DFT results

With HSE, we obtain for SnGeSiO6 (P312, no. 149) ((0001) plane strained biaxially by -1.5%) a theoretical direct gap E_g,dir of 4.757 eV, a strain energy per atom of 7.442 meV/atom and a mean in-plane stress (negative in compression) of -8.472 GPa.